r2SCAN with spin–orbit coupling run on La6MgSn2S14 (P3, No. 143), CB electrons finished: maximum power factor divided by relaxation time at 300 K = 11 ×10¹⁰ W/(m K² s), maximum power factor divided by relaxation time at 600 K = 15 ×10¹⁰ W/(m K² s), maximum power factor divided by relaxation time at 900 K = 18 ×10¹⁰ W/(m K² s)
HSE06 with spin–orbit coupling run on C3H4KN7O (P21, No. 4), holes in the valence band (remark: The holes are so heavy that they may hop rather than move in bands, which the calculation assumes) finished: maximum power factor divided by relaxation time at 300 K = 7.3 ×10¹⁰ W/(m K² s), maximum power factor divided by relaxation time at 600 K = 9.9 ×10¹⁰ W/(m K² s), maximum power factor divided by relaxation time at 900 K = 11 ×10¹⁰ W/(m K² s)
r2SCAN+rVV10 run on chalcopyrite ZnGeSb2 (I-42d) finished: average on-site IFC (Zn) = 99 N/m, average on-site IFC (Ge) = 154 N/m, average on-site IFC (Sb) = 147 N/m
r2SCAN+U run on MgFeCrO4 (P4122), at 600 K finished: cubic anharmonic force as a percentage of the harmonic force at classical thermal displacements = 22, percentage share of four-phonon interactions in the scattering of heat-conducting phonons = 5, percent of lattice heat conduction due to interband phonon tunneling = 6